gas-phase dissociative ionization e⁻ + TaCl2(OMe) → TaCl(OMe)⁺ + Cl + 2 e⁻; r2SCAN-D4//ωB97X-D3(BJ) (remark: not checked against measurements); thermochemical threshold E_th(0 K) 11.89 eV